monoclinic ordered SbSBr₀.₂₅I₀.₇₅ (Pm, #6), uniaxially strained by +0.5% along [001] by PBE+D3 => hole mass (harmonic mean over directions) 1.004 m_e
In2GaAlO6 (P-6m2), at 2 GPa by GGA-PBEsol => hole mass (harmonic mean over directions) 1.779 m_e
orthorhombic NaScHf₂O₆ (Pmm2, #25), at 3 GPa by GGA-PBEsol (remark: doubtful) => hole mass (harmonic mean over directions) 1.797 m_e
triclinic Hg₂B₂O₅ (P1̄, #2) by GGA-PBEsol (remark: doubtful) => hole mass (harmonic mean over directions) 3.360 m_e
trigonal GeSb₂O₆ (P3̄1m, #162) by LDA => hole mass (harmonic mean over directions) 0.636 m_e, shear modulus (Hill average) 49.09 GPa, Young's modulus (Hill average) 128.8 GPa, elastic constant C11 249.4 GPa, elastic constant C12 133.2 GPa
rhombohedral TiSi₄C₅ (R3m, #160) by GGA-PBE => hole mass (harmonic mean over directions) 0.815 m_e
indium(II) selenide (InSe), two-dimensional structure, biaxially strained in plane by +2% by LDA (remark: doubtful) => hole mass (harmonic mean over directions) 2.593 m_e
chalcopyrite ZGP, uniaxially strained by +1% along [001] by WC => hole mass (harmonic mean over directions) 0.183 m_e, energy relative to the unstrained cell 0.556 meV/atom, uniaxial stress, positive in tension 0.929 GPa; vs expt.: unstrained ZnGeP2 (chalcopyrite, I-42d): hole mass 0.5 m_e
α-hexaboron monoxide by PBEsol+D3(BJ) (remark: doubtful) => hole mass (harmonic mean over directions) 0.545 m_e
monoclinic La₄O₄SSe (P2/m, #10), (001) in-plane biaxial strain of +3.6% by GGA-PBE => hole mass (harmonic mean over directions) 1.061 m_e, energy relative to the unstrained cell 24.90 meV/atom, mean in-plane stress, positive in tension 5.124 GPa
R-niobia (C2/m, #12) by GGA-PBEsol => hole mass (harmonic mean over directions) 1.940 m_e
Ba2BiNbO6 (Amm2) by GGA-PBE (remark: doubtful) => hole mass (harmonic mean over directions) 0.232 m_e
CdAl4O7 (C2/c), +2.4% uniaxial strain along [100] by r²SCAN (remark: doubtful) => hole mass (harmonic mean over directions) 1.543 m_e
monoclinic Ga₂GeSiO₇ (Cm, #8) by AM05 (remark: doubtful) => hole mass (harmonic mean over directions) 2.083 m_e
trigonal La₂Y₂Lu₂O₉ (P3m1, #156), uniaxially strained by +2.4% along [0001] by GGA-PBE (remark: doubtful) => hole mass (harmonic mean over directions) 3.232 m_e
Ba2LaNbS6 (C2/m) by WC => hole mass (harmonic mean over directions) 1.363 m_e
Ag2YInSe4 (I-4) by LDA (remark: doubtful) => hole mass (harmonic mean over directions) 0.800 m_e
tetragonal YIn₄N₅ (I4/m, #87), +1.5% biaxial (001) strain at constant perpendicular cell length by LDA => hole mass (harmonic mean over directions) 0.552 m_e
monoclinic YScGa₄N₆ (Cm, #8) by r²SCAN => hole mass (harmonic mean over directions) 1.408 m_e
rhombohedral LaSc₂LuO₆ (R3, #146) by r2SCAN+D3(BJ)-ATM (remark: doubtful) => hole mass (harmonic mean over directions) 2.358 m_e
tetragonal ordered In₀.₂Ga₀.₈As (I4̄m2, #119) by revPBE+D3(BJ) (remark: doubtful: the gap is so narrow that the bands may be inverted) => hole mass (harmonic mean over directions) 0.049 m_e
monoclinic ordered Ge₀.₅Si₂.₅N₄ (Pm, #6), (010) in-plane biaxial strain of +2.4% by GGA-PBEsol (remark: doubtful) => hole mass (harmonic mean over directions) 5.292 m_e, energy relative to the unstrained cell 18.90 meV/atom
orthorhombic Au₃TaS₂Te₂ (Cmm2, #35), (010) in-plane biaxial strain of -2.4% by GGA-PBE => hole mass (harmonic mean over directions) 0.327 m_e
HfZrSi2O8 (I-4m2), -2.4% uniaxial strain along [100] by GGA-PBEsol => hole mass (harmonic mean over directions) 2.101 m_e, energy relative to the unstrained cell 8.016 meV/atom, uniaxial stress, positive in tension -9.721 GPa